Relaxed structures from a DFT study of N on Si's site next to Pt on Si's site in Si (Fd-3m)

They can include metastable forms and reference structures, such as a clean host or a free molecule. Learned potentials proposed many of the starting structures, and made any amorphous part.

A periodic cell (NPtSi214, charge -1), relaxed in HSE06:
216
Lattice="16.3327 0 0 0 0 16.3327 0 -16.3327 0" pbc="T T T"
Pt 14.874 -1.463 0.139
Si 11.725 -4.604 0.616
Si 0.384 -15.917 0.709
Si 6.113 -15.661 0.674
Si 3.29 -13.02 0.661
Si 8.847 -12.935 0.683
Si 0.667 -10.234 0.669
Si 6.102 -10.223 0.669
Si 11.569 -10.195 0.685
Si 3.403 -7.493 0.676
Si 14.3 -7.466 0.669
Si 8.885 -7.431 0.661
Si 0.687 -4.755 0.71
Si 6.135 -4.753 0.673
Si 3.369 -2.055 0.685
Si 8.895 -2.023 0.658
Si 11.56 -15.658 0.805
Si 14.295 -12.885 0.804
Si 15.65 -3.179 1.82
Si 13.18 -0.72 1.851
Si 4.736 -14.299 2.024
Si 2.033 -11.581 2.041
Si 7.481 -11.564 2.035
Si 4.768 -8.846 2.041
Si 10.216 -8.813 2.032
Si 15.65 -8.847 2.027
Si 2.045 -6.133 2.043
Si 7.505 -6.103 2.036
Si 12.965 -6.055 2.009
Si 4.761 -3.4 2.034
Si 10.276 -3.373 2.013
Si 1.999 -0.695 2.049
Si 7.503 -0.677 2.022
Si 10.18 -14.277 2.094
Si 15.661 -14.311 2.092
Si 12.912 -11.521 2.099
Si 14.362 -4.632 3.27
Si 11.703 -1.995 3.288
Si 3.384 -15.658 3.386
Si 8.829 -15.652 3.423
Si 14.281 -15.658 3.412
Si 0.689 -12.93 3.42
Si 6.106 -12.931 3.384
Si 11.556 -12.913 3.433
Si 3.401 -10.211 3.397
Si 8.847 -10.187 3.388
Si 14.294 -10.173 3.428
Si 0.685 -7.492 3.394
Si 6.139 -7.476 3.395
Si 11.593 -7.434 3.368
Si 3.412 -4.772 3.4
Si 8.886 -4.734 3.375
Si 0.683 -2.076 3.398
Si 6.137 -2.04 3.383
Si 10.221 -6.107 4.749
Si 15.657 -6.062 4.685
Si 7.507 -3.393 4.745
Si 12.962 -3.389 4.71
Si 4.765 -0.683 4.744
Si 10.271 -0.682 4.699
Si 2.051 -14.293 4.772
Si 7.458 -14.289 4.766
Si 12.923 -14.293 4.769
Si 4.761 -11.57 4.764
Si 15.651 -11.563 4.769
Si 10.193 -11.543 4.772
Si 2.039 -8.851 4.765
Si 7.489 -8.838 4.764
Si 12.931 -8.797 4.756
Si 4.775 -6.123 4.765
Si 2.051 -3.415 4.764
Si 15.669 -0.685 4.752
Si 0.688 -15.659 6.121
Si 6.111 -15.655 6.129
Si 11.56 -15.649 6.12
Si 3.408 -12.934 6.136
Si 8.821 -12.917 6.117
Si 14.289 -12.927 6.122
Si 0.681 -10.209 6.136
Si 6.122 -10.205 6.124
Si 11.567 -10.17 6.112
Si 3.406 -7.488 6.126
Si 8.857 -7.471 6.116
Si 14.307 -7.432 6.087
Si 0.692 -4.779 6.112
Si 6.143 -4.755 6.117
Si 11.594 -4.742 6.093
Si 3.42 -2.049 6.112
Si 8.88 -2.028 6.091
Si 14.301 -2.042 6.106
Si 4.761 -14.299 7.505
Si 10.181 -14.286 7.467
Si 15.655 -14.295 7.476
Si 2.039 -11.578 7.498
Si 7.472 -11.565 7.499
Si 12.924 -11.544 7.463
Si 4.761 -8.85 7.492
Si 10.207 -8.829 7.492
Si 15.649 -8.821 7.47
Si 2.043 -6.132 7.495
Si 7.494 -6.119 7.485
Si 12.936 -6.111 7.469
Si 4.778 -3.402 7.489
Si 10.22 -3.397 7.464
Si 15.659 -3.415 7.462
Si 2.06 -0.688 7.471
Si 7.489 -0.683 7.482
Si 12.933 -0.683 7.466
Si 14.293 -15.659 8.828
Si 11.54 -12.902 8.8
Si 14.285 -10.193 8.836
Si 6.127 -7.483 8.846
Si 11.575 -7.466 8.848
Si 8.856 -4.752 8.841
Si 14.304 -4.771 8.834
Si 0.705 -2.066 8.81
Si 11.576 -2.04 8.833
Si 3.4 -15.667 8.86
Si 8.837 -15.645 8.851
Si 0.676 -12.948 8.856
Si 6.116 -12.933 8.868
Si 3.4 -10.216 8.858
Si 8.84 -10.196 8.85
Si 0.681 -7.492 8.863
Si 3.412 -4.764 8.852
Si 6.114 -2.036 8.875
Si 12.902 -14.264 10.134
Si 2.032 -14.319 10.221
Si 7.471 -14.3 10.233
Si 4.744 -11.581 10.234
Si 10.198 -11.564 10.208
Si 15.641 -11.576 10.2
Si 2.035 -8.868 10.228
Si 7.478 -8.842 10.218
Si 12.929 -8.837 10.214
Si 4.769 -6.129 10.216
Si 10.212 -6.106 10.217
Si 15.654 -6.122 10.221
Si 2.044 -3.409 10.216
Si 7.499 -3.395 10.217
Si 12.933 -3.418 10.182
Si 10.216 -0.677 10.198
Si 15.677 -0.712 10.154
Si 4.715 -0.697 10.267
Si 11.585 -15.62 11.527
Si 14.245 -12.941 11.532
Si 14.347 -2.099 11.509
Si 0.681 -15.716 11.563
Si 6.097 -15.659 11.6
Si 3.371 -12.954 11.591
Si 8.849 -12.933 11.582
Si 0.662 -10.238 11.587
Si 6.118 -10.216 11.579
Si 11.561 -10.204 11.574
Si 3.404 -7.499 11.576
Si 8.844 -7.473 11.572
Si 14.289 -7.477 11.584
Si 0.689 -4.762 11.583
Si 6.126 -4.753 11.575
Si 11.578 -4.741 11.579
Si 8.865 -2.024 11.577
Si 3.305 -2.038 11.663
Si 15.459 -14.503 12.817
Si 13.156 -0.536 12.764
Si 10.228 -14.296 12.935
Si 7.47 -11.584 12.946
Si 12.927 -11.574 12.928
Si 4.741 -8.878 12.946
Si 15.647 -8.854 12.94
Si 10.199 -8.841 12.938
Si 2.048 -6.133 12.934
Si 7.507 -6.095 12.943
Si 12.93 -6.107 12.947
Si 4.75 -3.4 12.938
Si 10.304 -3.297 12.947
Si 7.489 -0.677 12.944
Si 4.703 -14.327 12.968
Si 1.934 -11.68 12.963
Si 15.674 -3.407 12.962
Si 1.845 -0.76 13.105
N 14.414 -15.795 13.481
Si 3.308 -15.696 14.324
Si 8.867 -15.652 14.3
Si 0.501 -13.119 14.294
Si 6.094 -12.955 14.3
Si 11.602 -12.953 14.305
Si 3.344 -10.272 14.289
Si 8.845 -10.217 14.299
Si 14.283 -10.217 14.299
Si 0.68 -7.489 14.296
Si 6.124 -7.484 14.291
Si 11.568 -7.473 14.293
Si 3.388 -4.754 14.299
Si 8.906 -4.701 14.282
Si 14.297 -4.739 14.297
Si 6.117 -2.037 14.299
Si 11.768 -1.894 14.282
Si 0.361 -2.045 14.61
Si 14.219 -16.008 15.179
Si 1.838 -14.47 15.709
Si 7.484 -14.298 15.653
Si 4.703 -11.624 15.663
Si 10.222 -11.58 15.658
Si 15.616 -11.612 15.66
Si 2.033 -8.864 15.653
Si 7.495 -8.836 15.658
Si 12.931 -8.837 15.653
Si 4.761 -6.119 15.653
Si 15.67 -6.105 15.651
Si 10.29 -6.032 15.652
Si 1.998 -3.407 15.651
Si 7.507 -3.383 15.65
Si 13.221 -3.139 15.675
Si 4.732 -0.691 15.66
Si 10.281 -0.641 15.652
Si 12.872 -14.219 15.855

A periodic cell (NPtSi214, charge +1), relaxed in HSE06:
216
Lattice="16.3327 0 0 0 0 16.3327 0 -16.3327 0" pbc="T T T"
Si 0.674 -15.653 0.681
Si 6.097 -15.661 0.667
Si 11.559 -15.648 0.699
Si 3.393 -12.943 0.672
Si 8.839 -12.932 0.688
Si 14.288 -12.92 0.699
Si 0.678 -10.215 0.673
Si 6.123 -10.212 0.676
Si 11.571 -10.2 0.688
Si 3.404 -7.494 0.663
Si 8.852 -7.483 0.676
Si 14.3 -7.458 0.667
Si 0.681 -4.76 0.671
Si 6.134 -4.765 0.663
Si 11.583 -4.753 0.672
Si 3.399 -2.041 0.671
Si 8.854 -2.038 0.673
Si 14.292 -2.035 0.681
Si 4.752 -14.299 2.045
Si 15.65 -14.294 2.05
Si 2.034 -11.589 2.045
Si 7.482 -11.57 2.046
Si 4.763 -8.854 2.034
Si 10.21 -8.842 2.046
Si 15.651 -8.847 2.041
Si 2.043 -6.135 2.022
Si 7.493 -6.124 2.034
Si 12.938 -6.112 2.045
Si 4.774 -3.404 2.022
Si 10.229 -3.394 2.045
Si 15.656 -3.399 2.038
Si 2.038 -0.683 2.038
Si 7.487 -0.679 2.041
Si 10.201 -14.289 2.061
Si 12.928 -11.562 2.061
Si 12.934 -0.678 2.05
Si 3.393 -15.665 3.413
Si 8.86 -15.661 3.43
Si 14.294 -15.654 3.414
Si 0.677 -12.956 3.43
Si 6.124 -12.942 3.403
Si 11.574 -12.935 3.424
Si 3.404 -10.225 3.394
Si 8.852 -10.212 3.404
Si 14.3 -10.221 3.43
Si 0.69 -7.487 3.401
Si 6.135 -7.496 3.392
Si 11.581 -7.485 3.403
Si 3.423 -4.783 3.371
Si 8.864 -4.765 3.394
Si 14.304 -4.754 3.413
Si 6.126 -2.05 3.401
Si 0.687 -2.048 3.401
Si 11.595 -2.037 3.43
Si 2.066 -3.427 4.726
Si 2.037 -14.329 4.804
Si 7.482 -14.299 4.776
Si 12.941 -14.301 4.79
Si 4.763 -11.583 4.764
Si 10.21 -11.57 4.775
Si 15.65 -11.612 4.809
Si 2.043 -8.866 4.753
Si 7.493 -8.854 4.764
Si 12.938 -8.843 4.776
Si 4.777 -6.137 4.75
Si 10.223 -6.124 4.764
Si 15.661 -6.119 4.769
Si 7.505 -3.404 4.753
Si 12.968 -3.398 4.804
Si 4.758 -0.689 4.769
Si 10.252 -0.678 4.809
Si 15.66 -0.687 4.769
Si 6.114 -15.665 6.134
Si 3.396 -12.942 6.131
Si 8.855 -12.943 6.135
Si 0.681 -10.217 6.128
Si 6.134 -10.225 6.123
Si 11.583 -10.216 6.135
Si 3.423 -7.517 6.105
Si 8.864 -7.494 6.123
Si 14.304 -7.475 6.134
Si 0.734 -4.769 6.119
Si 6.157 -4.783 6.105
Si 11.582 -4.757 6.131
Si 3.408 -2.095 6.119
Si 8.856 -2.041 6.128
Si 0.671 -15.719 6.19
Si 11.642 -15.663 6.201
Si 14.302 -13.003 6.201
Si 14.358 -2.031 6.19
Si 4.724 -14.329 7.49
Si 10.224 -14.3 7.501
Si 2.039 -11.576 7.489
Si 7.482 -11.589 7.494
Si 12.94 -11.584 7.501
Si 4.774 -8.866 7.484
Si 15.656 -8.85 7.489
Si 10.229 -8.843 7.494
Si 2.066 -6.162 7.461
Si 7.505 -6.135 7.484
Si 12.968 -6.084 7.49
Si 4.802 -3.427 7.461
Si 10.215 -3.399 7.489
Si 15.822 -3.359 7.529
Si 1.999 -0.85 7.529
Si 7.49 -0.683 7.489
Si 15.661 -14.397 7.615
Si 13.036 -0.689 7.615
Si 3.399 -10.217 8.847
Si 8.854 -10.215 8.85
Si 0.687 -7.486 8.84
Si 6.126 -7.487 8.838
Si 3.408 -4.769 8.793
Si 8.856 -4.76 8.847
Si 6.126 -2.048 8.84
Si 3.338 -15.719 8.856
Si 8.846 -15.653 8.853
Si 6.097 -12.956 8.851
Si 11.589 -12.95 8.86
Si 0.675 -12.93 8.853
Si 14.292 -10.207 8.853
Si 11.595 -7.458 8.851
Si 14.358 -4.698 8.856
Si 11.57 -2.035 8.853
Pt 0.484 -1.844 9.044
Si 14.43 -15.79 9.163
Si 1.999 -3.359 10.038
Si 1.913 -14.397 10.199
Si 7.477 -14.294 10.21
Si 4.718 -11.612 10.21
Si 10.217 -11.578 10.218
Si 15.643 -11.571 10.217
Si 2.039 -8.85 10.204
Si 7.487 -8.847 10.209
Si 12.934 -8.838 10.21
Si 4.758 -6.119 10.199
Si 10.251 -6.079 10.21
Si 15.66 -6.119 10.2
Si 7.49 -3.399 10.204
Si 13.036 -3.273 10.199
Si 4.758 -0.687 10.2
Si 10.21 -0.671 10.217
Si 12.941 -14.302 10.263
N 15.422 -0.45 10.438
Si 0.365 -15.79 11.43
Si 14.43 -1.725 11.431
Si 0.671 -4.698 11.502
Si 3.338 -2.032 11.502
Si 6.113 -15.654 11.566
Si 11.534 -15.623 11.598
Si 3.326 -13.003 11.558
Si 8.828 -12.92 11.572
Si 14.262 -12.895 11.598
Si 0.674 -10.207 11.568
Si 6.097 -10.221 11.56
Si 11.559 -10.189 11.572
Si 3.393 -7.475 11.556
Si 8.86 -7.458 11.56
Si 14.294 -7.474 11.566
Si 6.114 -4.754 11.556
Si 11.642 -4.687 11.558
Si 8.846 -2.035 11.568
Si 15.661 -3.273 12.824
Si 1.913 -0.689 12.824
Si 4.738 -14.301 12.919
Si 15.597 -14.302 12.919
Si 2.026 -11.584 12.92
Si 7.466 -11.562 12.932
Si 4.752 -8.843 12.922
Si 10.201 -8.827 12.932
Si 15.65 -8.838 12.926
Si 2.037 -6.084 12.892
Si 7.482 -6.112 12.922
Si 12.94 -6.098 12.92
Si 4.723 -3.398 12.892
Si 10.223 -3.387 12.92
Si 7.477 -0.678 12.926
Si 12.941 -0.625 12.919
Si 10.176 -14.269 12.952
Si 12.908 -11.537 12.952
Si 3.326 -15.663 14.218
Si 14.302 -4.687 14.218
Si 8.828 -15.648 14.301
Si 14.262 -15.623 14.326
Si 0.667 -12.95 14.271
Si 6.104 -12.935 14.286
Si 11.554 -12.915 14.306
Si 3.393 -10.216 14.277
Si 8.839 -10.2 14.289
Si 14.288 -10.189 14.301
Si 0.677 -7.458 14.265
Si 6.124 -7.485 14.279
Si 11.574 -7.464 14.286
Si 3.396 -4.757 14.278
Si 8.855 -4.753 14.278
Si 0.675 -2.035 14.29
Si 6.097 -2.037 14.265
Si 11.589 -2.028 14.271
Si 2.026 -14.3 15.637
Si 15.642 -11.578 15.643
Si 2.034 -8.843 15.631
Si 4.763 -6.124 15.637
Si 15.65 -6.079 15.609
Si 2.039 -3.399 15.645
Si 7.482 -3.394 15.632
Si 12.94 -3.387 15.637
Si 4.718 -0.678 15.609
Si 10.217 -0.67 15.643
Si 15.643 -0.671 15.65
Si 7.466 -14.289 15.659
Si 12.908 -14.269 15.684
Si 4.752 -11.57 15.65
Si 10.196 -11.557 15.664
Si 7.482 -8.842 15.651
Si 12.928 -8.827 15.659
Si 10.21 -6.113 15.65

A periodic cell (NPtSi214, charge +1), relaxed in HSE06:
216
Lattice="16.3327 0 0 0 0 16.3327 0 -16.3327 0" pbc="T T T"
Si 11.431 -15.79 0.364
Pt 9.044 -1.844 0.483
Si 0.681 -15.652 0.673
Si 6.19 -15.719 0.67
Si 3.43 -12.956 0.676
Si 8.853 -12.93 0.674
Si 14.271 -12.95 0.666
Si 0.673 -10.215 0.676
Si 6.129 -10.217 0.679
Si 11.568 -10.207 0.673
Si 3.402 -7.486 0.689
Si 8.841 -7.486 0.686
Si 14.265 -7.458 0.676
Si 0.672 -4.759 0.679
Si 6.12 -4.768 0.733
Si 11.502 -4.698 0.67
Si 3.402 -2.047 0.686
Si 14.29 -2.035 0.674
Si 10.199 -14.397 1.912
Si 12.824 -0.689 1.911
Si 4.804 -14.329 2.036
Si 15.637 -14.3 2.025
Si 2.045 -11.589 2.032
Si 7.489 -11.575 2.038
Si 12.92 -11.584 2.025
Si 4.754 -8.866 2.042
Si 10.205 -8.85 2.037
Si 15.632 -8.843 2.032
Si 2.022 -6.135 2.042
Si 12.892 -6.084 2.036
Si 10.038 -3.359 1.998
Si 15.645 -3.399 2.038
Si 7.529 -0.85 1.997
Si 2.038 -0.683 2.037
Si 7.462 -6.162 2.065
Si 4.726 -3.427 2.065
Si 8.857 -15.719 3.337
Si 14.218 -15.663 3.325
Si 11.558 -13.002 3.325
Si 11.502 -2.031 3.337
Si 3.413 -15.665 3.392
Si 0.673 -12.943 3.391
Si 6.132 -12.942 3.395
Si 3.394 -10.225 3.403
Si 8.847 -10.217 3.398
Si 14.278 -10.216 3.391
Si 0.663 -7.494 3.403
Si 6.105 -7.517 3.422
Si 11.556 -7.475 3.392
Si 3.371 -4.783 3.422
Si 8.793 -4.769 3.407
Si 14.279 -4.756 3.395
Si 6.12 -2.095 3.407
Si 0.672 -2.041 3.398
Si 7.491 -14.329 4.723
Si 12.92 -14.301 4.737
Si 10.21 -11.612 4.717
Si 12.892 -3.398 4.723
Si 15.609 -0.678 4.717
Si 2.045 -14.299 4.751
Si 4.764 -11.583 4.762
Si 15.651 -11.57 4.751
Si 2.035 -8.853 4.762
Si 7.485 -8.866 4.773
Si 12.922 -8.843 4.751
Si 4.751 -6.137 4.776
Si 10.199 -6.118 4.757
Si 15.638 -6.124 4.762
Si 2.022 -3.403 4.773
Si 7.462 -3.427 4.801
Si 4.77 -0.689 4.757
Si 10.201 -0.687 4.757
Si 0.668 -15.66 6.096
Si 6.135 -15.665 6.113
Si 11.567 -15.654 6.112
Si 8.851 -12.956 6.096
Si 3.403 -12.941 6.123
Si 14.286 -12.935 6.103
Si 0.676 -10.212 6.122
Si 6.124 -10.225 6.133
Si 11.56 -10.22 6.096
Si 3.392 -7.496 6.134
Si 8.838 -7.487 6.125
Si 14.279 -7.485 6.123
Si 0.663 -4.765 6.133
Si 11.556 -4.753 6.113
Si 3.402 -2.05 6.125
Si 8.841 -2.047 6.125
Si 14.265 -2.037 6.096
Si 6.105 -4.783 6.155
Si 4.776 -14.299 7.481
Si 10.21 -14.294 7.476
Si 15.659 -14.289 7.465
Si 2.046 -11.57 7.481
Si 7.494 -11.589 7.481
Si 12.932 -11.562 7.465
Si 4.765 -8.853 7.492
Si 10.21 -8.847 7.485
Si 15.651 -8.842 7.481
Si 2.035 -6.123 7.492
Si 7.485 -6.135 7.504
Si 12.922 -6.112 7.481
Si 4.754 -3.403 7.504
Si 10.205 -3.399 7.489
Si 15.632 -3.394 7.481
Si 2.041 -0.679 7.485
Si 7.489 -0.683 7.489
Si 12.927 -0.678 7.476
Si 8.853 -15.652 8.845
Si 14.301 -15.648 8.827
Si 0.688 -12.931 8.838
Si 11.573 -12.92 8.827
Si 14.289 -10.2 8.838
Si 11.568 -2.035 8.845
Si 3.43 -15.66 8.859
Si 6.135 -12.943 8.854
Si 3.405 -10.212 8.851
Si 8.85 -10.215 8.853
Si 0.676 -7.483 8.851
Si 6.124 -7.494 8.863
Si 11.56 -7.458 8.859
Si 3.394 -4.765 8.863
Si 8.847 -4.759 8.855
Si 14.278 -4.753 8.854
Si 0.673 -2.038 8.853
Si 6.129 -2.041 8.855
Si 2.061 -14.289 10.2
Si 7.502 -14.3 10.222
Si 12.952 -14.269 10.175
Si 4.775 -11.57 10.209
Si 10.219 -11.578 10.216
Si 15.664 -11.557 10.195
Si 2.046 -8.842 10.208
Si 7.494 -8.843 10.227
Si 12.932 -8.827 10.2
Si 4.764 -6.124 10.222
Si 15.651 -6.113 10.209
Si 2.045 -3.394 10.227
Si 7.489 -3.399 10.214
Si 12.921 -3.386 10.222
Si 10.217 -0.671 10.209
Si 15.643 -0.669 10.216
Si 10.21 -6.079 10.25
Si 4.81 -0.678 10.25
Si 11.598 -15.623 11.533
Si 6.201 -15.662 11.641
Si 0.699 -15.648 11.558
Si 3.424 -12.935 11.573
Si 8.86 -12.95 11.588
Si 14.306 -12.915 11.553
Si 0.688 -10.2 11.57
Si 6.135 -10.216 11.581
Si 11.573 -10.189 11.558
Si 3.403 -7.485 11.58
Si 8.851 -7.458 11.594
Si 14.286 -7.464 11.573
Si 0.673 -4.753 11.582
Si 6.132 -4.756 11.58
Si 11.558 -4.687 11.641
Si 3.43 -2.037 11.594
Si 8.853 -2.035 11.569
Si 14.271 -2.028 11.588
Si 4.79 -14.301 12.939
Si 10.263 -14.302 12.94
Si 15.684 -14.269 12.907
Si 2.061 -11.562 12.927
Si 7.502 -11.584 12.939
Si 12.952 -11.537 12.907
Si 4.776 -8.843 12.937
Si 10.21 -8.838 12.933
Si 15.659 -8.827 12.927
Si 2.045 -6.112 12.937
Si 12.92 -6.098 12.939
Si 15.637 -3.386 12.939
Si 2.05 -0.678 12.933
Si 12.919 -0.625 12.94
Si 7.491 -6.084 12.967
Si 4.804 -3.398 12.967
Si 10.2 -3.273 13.035
Si 7.615 -0.689 13.035
Si 3.414 -15.654 14.292
Si 14.326 -15.623 14.261
Si 6.201 -13.002 14.301
Si 0.699 -12.92 14.287
Si 11.598 -12.895 14.261
Si 3.43 -10.22 14.299
Si 8.853 -10.207 14.291
Si 14.301 -10.189 14.287
Si 0.668 -7.458 14.299
Si 6.135 -7.475 14.303
Si 11.567 -7.474 14.292
Si 3.413 -4.753 14.303
Si 14.218 -4.687 14.301
Si 0.681 -2.035 14.291
Si 9.163 -15.79 14.429
Si 8.857 -4.698 14.357
Si 6.19 -2.031 14.357
Si 11.431 -1.725 14.429
N 10.438 -0.45 15.421
Si 2.05 -14.294 15.649
Si 12.919 -14.302 15.596
Si 4.81 -11.612 15.649
Si 10.217 -11.571 15.642
Si 15.643 -11.578 15.641
Si 2.041 -8.847 15.65
Si 12.927 -8.838 15.649
Si 15.609 -6.079 15.649
Si 15.65 -0.671 15.642
Si 7.615 -14.397 15.66
Si 7.489 -8.85 15.655
Si 4.77 -6.118 15.66
Si 10.201 -6.119 15.658
Si 2.038 -3.399 15.655
Si 12.824 -3.273 15.66
Si 4.769 -0.687 15.658
Si 7.529 -3.359 15.821

A periodic cell (NPtSi214, net moment 0.5 μB), relaxed in HSE06:
216
Lattice="16.3327 0 0 0 0 16.3327 0 -16.3327 0" pbc="T T T"
Pt 14.874 -1.463 0.138
Si 11.724 -4.603 0.614
Si 0.385 -15.914 0.705
Si 6.112 -15.661 0.671
Si 3.289 -13.02 0.659
Si 8.846 -12.934 0.682
Si 0.667 -10.233 0.666
Si 6.1 -10.223 0.667
Si 11.568 -10.195 0.683
Si 3.403 -7.493 0.673
Si 14.299 -7.467 0.666
Si 8.883 -7.431 0.659
Si 0.687 -4.755 0.706
Si 6.134 -4.752 0.67
Si 3.368 -2.055 0.683
Si 8.893 -2.022 0.656
Si 11.559 -15.659 0.805
Si 14.296 -12.885 0.803
Si 15.648 -3.185 1.822
Si 13.182 -0.724 1.849
Si 4.736 -14.3 2.023
Si 2.033 -11.582 2.04
Si 7.481 -11.565 2.034
Si 4.768 -8.846 2.04
Si 10.214 -8.814 2.031
Si 15.65 -8.848 2.027
Si 2.046 -6.134 2.041
Si 7.503 -6.104 2.034
Si 12.964 -6.058 2.009
Si 4.76 -3.4 2.032
Si 10.274 -3.375 2.013
Si 1.999 -0.695 2.045
Si 7.502 -0.678 2.022
Si 10.18 -14.279 2.094
Si 15.661 -14.312 2.091
Si 12.911 -11.523 2.098
Si 14.36 -4.632 3.269
Si 11.702 -1.994 3.284
Si 3.383 -15.658 3.384
Si 8.827 -15.651 3.421
Si 14.28 -15.658 3.409
Si 0.688 -12.93 3.417
Si 6.105 -12.931 3.382
Si 11.555 -12.912 3.432
Si 3.4 -10.211 3.394
Si 8.845 -10.187 3.387
Si 14.294 -10.173 3.425
Si 0.684 -7.491 3.391
Si 6.137 -7.476 3.393
Si 11.591 -7.434 3.366
Si 3.411 -4.772 3.397
Si 8.884 -4.734 3.373
Si 0.682 -2.073 3.394
Si 6.135 -2.04 3.381
Si 10.219 -6.108 4.749
Si 15.656 -6.065 4.686
Si 7.505 -3.394 4.744
Si 12.961 -3.39 4.71
Si 4.764 -0.683 4.743
Si 10.27 -0.682 4.698
Si 2.052 -14.293 4.77
Si 7.457 -14.289 4.765
Si 12.922 -14.294 4.768
Si 4.76 -11.57 4.763
Si 15.651 -11.564 4.768
Si 10.192 -11.544 4.771
Si 2.039 -8.852 4.764
Si 7.488 -8.839 4.763
Si 12.93 -8.799 4.755
Si 4.774 -6.124 4.763
Si 2.05 -3.415 4.761
Si 15.668 -0.686 4.751
Si 0.687 -15.658 6.118
Si 6.11 -15.656 6.127
Si 11.559 -15.648 6.118
Si 3.407 -12.934 6.134
Si 8.819 -12.916 6.116
Si 14.288 -12.926 6.119
Si 0.68 -10.208 6.133
Si 6.121 -10.204 6.122
Si 11.565 -10.17 6.111
Si 3.406 -7.487 6.123
Si 8.855 -7.471 6.114
Si 14.305 -7.433 6.085
Si 0.691 -4.778 6.109
Si 6.142 -4.755 6.115
Si 11.592 -4.741 6.09
Si 3.419 -2.049 6.109
Si 8.879 -2.028 6.088
Si 14.3 -2.041 6.104
Si 4.761 -14.3 7.504
Si 10.181 -14.286 7.466
Si 15.654 -14.296 7.475
Si 2.039 -11.578 7.497
Si 7.471 -11.565 7.498
Si 12.924 -11.546 7.461
Si 4.761 -8.851 7.491
Si 10.206 -8.83 7.491
Si 15.649 -8.822 7.47
Si 2.043 -6.133 7.493
Si 7.493 -6.119 7.484
Si 12.936 -6.112 7.469
Si 4.777 -3.403 7.488
Si 10.219 -3.398 7.464
Si 15.659 -3.416 7.461
Si 2.06 -0.69 7.469
Si 7.489 -0.684 7.481
Si 12.932 -0.684 7.466
Si 14.292 -15.659 8.826
Si 8.837 -15.645 8.849
Si 11.539 -12.901 8.798
Si 8.839 -10.196 8.848
Si 14.284 -10.193 8.835
Si 6.126 -7.483 8.844
Si 11.574 -7.467 8.846
Si 3.411 -4.764 8.85
Si 8.855 -4.752 8.839
Si 14.303 -4.77 8.832
Si 0.704 -2.066 8.808
Si 11.575 -2.04 8.831
Si 3.399 -15.667 8.858
Si 0.676 -12.946 8.853
Si 6.115 -12.933 8.866
Si 3.399 -10.215 8.856
Si 0.68 -7.491 8.86
Si 6.113 -2.036 8.872
Si 12.902 -14.265 10.132
Si 2.031 -14.32 10.22
Si 7.472 -14.3 10.232
Si 4.744 -11.582 10.233
Si 10.197 -11.564 10.207
Si 15.641 -11.577 10.199
Si 2.035 -8.868 10.226
Si 7.478 -8.843 10.217
Si 12.928 -8.838 10.213
Si 4.769 -6.13 10.215
Si 10.212 -6.107 10.216
Si 15.654 -6.122 10.22
Si 2.043 -3.409 10.215
Si 7.5 -3.396 10.217
Si 12.933 -3.418 10.182
Si 10.217 -0.677 10.197
Si 15.676 -0.714 10.153
Si 4.714 -0.699 10.267
Si 11.585 -15.619 11.525
Si 14.245 -12.942 11.531
Si 14.347 -2.099 11.507
Si 0.681 -15.717 11.56
Si 6.097 -15.659 11.597
Si 3.37 -12.954 11.589
Si 8.848 -12.933 11.58
Si 0.661 -10.237 11.583
Si 6.117 -10.216 11.577
Si 11.56 -10.204 11.572
Si 3.404 -7.498 11.574
Si 8.844 -7.474 11.57
Si 14.288 -7.477 11.581
Si 0.688 -4.761 11.581
Si 6.126 -4.752 11.574
Si 11.577 -4.742 11.576
Si 8.865 -2.023 11.576
Si 3.304 -2.038 11.661
Si 15.458 -14.505 12.817
Si 13.156 -0.536 12.765
Si 10.229 -14.297 12.934
Si 7.47 -11.585 12.944
Si 12.927 -11.575 12.927
Si 4.741 -8.879 12.945
Si 15.647 -8.854 12.939
Si 10.198 -8.842 12.937
Si 2.048 -6.133 12.933
Si 7.508 -6.096 12.941
Si 12.929 -6.108 12.946
Si 4.75 -3.401 12.938
Si 10.306 -3.299 12.947
Si 7.49 -0.678 12.944
Si 4.704 -14.328 12.967
Si 1.933 -11.681 12.962
Si 15.673 -3.407 12.962
Si 1.844 -0.761 13.104
N 14.41 -15.794 13.485
Si 3.308 -15.696 14.321
Si 8.867 -15.651 14.298
Si 0.5 -13.118 14.29
Si 6.093 -12.954 14.298
Si 11.6 -12.952 14.304
Si 3.343 -10.272 14.286
Si 8.844 -10.217 14.298
Si 14.283 -10.217 14.297
Si 0.68 -7.489 14.292
Si 6.123 -7.483 14.289
Si 11.567 -7.473 14.29
Si 3.387 -4.754 14.297
Si 8.906 -4.7 14.28
Si 14.295 -4.739 14.295
Si 6.116 -2.037 14.297
Si 11.768 -1.892 14.28
Si 0.362 -2.045 14.608
Si 14.224 -16.003 15.184
Si 15.67 -6.107 15.65
Si 1.999 -3.407 15.649
Si 7.506 -3.385 15.649
Si 1.838 -14.469 15.706
Si 7.484 -14.3 15.654
Si 4.702 -11.625 15.662
Si 10.221 -11.58 15.657
Si 15.615 -11.612 15.659
Si 2.033 -8.864 15.651
Si 7.493 -8.836 15.657
Si 12.931 -8.838 15.652
Si 4.76 -6.119 15.651
Si 10.289 -6.033 15.652
Si 13.223 -3.141 15.678
Si 4.732 -0.692 15.659
Si 10.282 -0.643 15.653
Si 12.87 -14.218 15.856
